First-principles data

r2SCAN ΔSCF on r2SCAN+rVV10 geometries predicts that a surface Ta atom (bonded to 10 Ta, and to Cl and Si of the adsorbate; 0.1 Å above the adsorbate-free surface's top heavy atom) beside reacted Si2Cl6 (split into ClSi (on Ta), 5 × Cl (on Ta) and Si (on Ta)) on adsorbate-free Ta(110) (0.81 nm⁻² coverage) (remark: its lab check passed, but had no case like this; other products may be lower) has a core-level Ta 4f7/2 binding energy (from the Fermi level, calibrated to one measured line) of 22.16 eV, a core-level Ta 4f7/2 binding-energy shift (relative to the substrate's own line) of 0.59 eV, an initial-state part of the Ta 4f7/2 shift (relative to the substrate's own line) of 0.65 eV and a final-state (screening) part of the Ta 4f7/2 shift (relative to the substrate's own line) of -0.06 eV.
PBEsol ΔSCF on r2SCAN+rVV10 geometries predicts that a surface Ta atom (bonded to 3 N, and to O of the adsorbate; level with the adsorbate-free surface's top heavy atom) beside reacted MeOH (split into CH3O (on Ta) and H (on Ta)) on bare θ-TaN(0001), ending in Ta (1.12 nm⁻² coverage) (remark: its lab check passed, but had no case like this; the surface is metastable, as it has a lower form; its calibration, in a metal, may not carry over; other products may be lower) has a core-level Ta 4f7/2 binding energy (from the Fermi level, calibrated to one measured line) of 22.84 eV.